First-principles data

CaZn11 [I41/amd], Hg substituting for Zn (site 3 of 3), 1 in 22 by r²SCAN => lattice constant a 10.59 Å, lattice constant c 6.788 Å, mean distance from the doped site to its 10 nearest neighbours 2.806 Å, change in volume per atom 2.377 %
AuCuIn [I4/mmm] by GGA-PBEsol => formation energy -0.12 eV per atom
Cu<sub>3</sub>InSe<sub>4</sub> [I-42m, tetragonal], (100) surface, 5.6 Å thick by GGA-PBEsol => electron affinity 4.30 eV
In2ZrTe3 [C2/m], (010) surface, 12.8 Å film by vdW-DF3-opt2 => surface energy 0.58 J/m²
HfTaNiSi<sub>2</sub> [C2/m, monoclinic], (010) surface, 3.8 Å thick by SOGGA => work function 4.43 eV
Mg<sub>2</sub>ScTi<sub>3</sub>S<sub>8</sub> [R-3m, rhombohedral], As<sub>S</sub> defect (next to 1 Mg and 3 Ti), 1 of 16 replaced by SevenNet-l3i5 (machine-learned potential) => substitution energy 1.40 eV
TaPt<sub>2</sub>SSe<sub>5</sub> [Cm, monoclinic], V<sub>Pt</sub><sup>0</sup> defect (next to 1 S and 5 Se), 36-atom supercell, elemental reference states by SevenNet-0 (machine-learned potential) (remark: doubtful: it includes the strain energy of another functional's geometry) => formation energy 1.88 eV
InSe (indium monoselenide) [Cm, monoclinic] by vdW-DF2 => volume 33.8 Å³ per atom
HfPdSi [Pnma], neutral Al interstitial, 24-atom cell, from the pure elements by GGA-PBEsol => formation energy 5.22 eV
NbSnPtS6 [P3m1], Ta substituting for Pt, 1 in 4 by HSE => density of states within about 0.4 eV of the Fermi level 0.266 states/eV per atom
ZrGe<sub>2</sub>N<sub>4</sub> [I-42d, tetragonal] by PET-MAD-S 1.6 (machine-learned potential) => formation energy -0.62 eV per atom
GeSiO<sub>4</sub> [Cmmm, orthorhombic], (010) surface, 12.3 Å thick by HSE => ionization potential 8.99 eV
KB3S5 [P1] by TASK => calculated widest gap near the Fermi level 3.498 eV, calculated gap between filled and empty levels 3.498 eV
pyrite-type GeN2 [Pa-3], (001) surface, 4.7 Å film by DFT-LDA (remark: doubtful: it includes the strain energy of another functional's geometry) => surface energy 2.01 J/m²
LiLa<sub>2</sub>CuO<sub>2</sub>S<sub>2</sub> [P-4m2, tetragonal], V<sub>La</sub><sup>0</sup> defect, 32-atom supercell, elemental reference states by GGA-PBEsol => formation energy 10.30 eV
La<sub>3</sub>IrPd<sub>2</sub>Sn<sub>3</sub> [P-62m, hexagonal] by PET-OMat-S (machine-learned potential) => elastic constant C44 43.24 GPa, Poisson's ratio (Hill average) 0.309, longitudinal speed of sound in a polycrystal 3.873 km/s, transverse speed of sound in a polycrystal 2.035 km/s, elastic Debye temperature 234.9 K
MgTi<sub>2</sub>O<sub>5</sub> (magnesium dititanate) [C2/c, monoclinic], titanium-site vanadium, 1 of 12 replaced by r²SCAN => net spin moment of the cell 1 μB, largest spin moment on one atom 0.777 μB
SnGePb<sub>5</sub>Si [P222, orthorhombic] by WC (remark: doubtful: it includes the strain energy of another functional's geometry) => energy of mixing from SnGeSi6 and SnGePb6 in the P-42m structure 90.22 meV/atom
MnNiN<sub>2</sub> [I-42d, tetragonal], (110) surface, 6.0 Å thick by HSE => work function 5.24 eV
PbClBr [Pnma, orthorhombic] by r2SCAN+SOC (remark: doubtful: it includes the strain energy of another functional's geometry) => formation energy -1.20 eV per atom
CsAuF<sub>4</sub> (cesium tetrafluoroaurate) [C2/m, monoclinic], Pt<sub>Au</sub> defect (site 2 of 2), 1 of 4 replaced by r²SCAN => lattice constant a 8.600 Å, lattice constant b 12.59 Å, lattice constant c 5.403 Å, mean distance from the doped site to its 4 nearest neighbours 1.908 Å, change in volume per atom 0.365 %
Cs2AgNbS4 [P-1] by MS0 => calculated widest gap near the Fermi level 2.595 eV, calculated gap between filled and empty levels 2.595 eV
ZrTaCoSi<sub>2</sub> [I-4m2, tetragonal], (100) surface, 5.7 Å thick by r²SCAN (remark: doubtful) => surface energy 2.07 J/m²
orthorhombic zinc silicon nitride, Au<sub>Si</sub> defect, 1 of 8 replaced by r²SCAN => net spin moment of the cell 3 μB, largest spin moment on one atom 0.658 μB
La<sub>2</sub>Ir<sub>3</sub>PdAl<sub>4</sub> [P-4m2, tetragonal], Al<sub>Pd</sub><sup>0</sup> defect, supercell size: 40 atoms by GGA-PBEsol => density of states within about 0.4 eV of the Fermi level 0.656 states/eV per atom
ScOCl (scandium oxychloride), Te<sub>Cl</sub> defect in a sheet, 1 of 8 replaced by PBEsol+SOC => net spin moment of the cell 0.992 μB, largest spin moment on one atom 0.411 μB, largest orbital moment on one atom, in size 0.212 μB
zinc-blende BeSe [F-43m], Bi substituting for Se, 1 in 27 by r²SCAN => lattice constant a 5.188 Å, mean distance from the doped site to its 4 nearest neighbours 2.435 Å, change in volume per atom 1.476 %
Zr<sub>2</sub>FeSi<sub>2</sub> [C2/m, monoclinic], Fe<sub>Si</sub><sup>0</sup> defect (9-fold site), supercell size: 30 atoms by GGA-PBEsol => density of states within about 0.4 eV of the Fermi level 0.735 states/eV per atom, spin polarisation near the Fermi level 0.78 %, net spin moment of the cell 1.507 μB, largest spin moment on one atom 1.217 μB
Zr<sub>2</sub>TiPd<sub>3</sub>GeSi<sub>2</sub> [Imm2, orthorhombic] by GGA-PBEsol => formation energy -0.77 eV per atom
Ti<sub>4</sub>Ir<sub>3</sub> [P-1, triclinic], V<sub>Ti</sub><sup>0</sup> defect (site 5 of 5), 28-atom simulation cell, Ti-rich chemical potentials by HSE (remark: doubtful: it includes the strain energy of another functional's geometry) => formation energy 2.86 eV
wurtzite InAs [P63mc], Bi substituting for In, 1 in 18 by r2SCAN+D3(BJ) (remark: doubtful: it includes the strain energy of another functional's geometry) => substitution energy 1.66 eV
La<sub>6</sub>GeTe<sub>5</sub> [C2/m, monoclinic] by r²SCAN => formation energy -1.76 eV per atom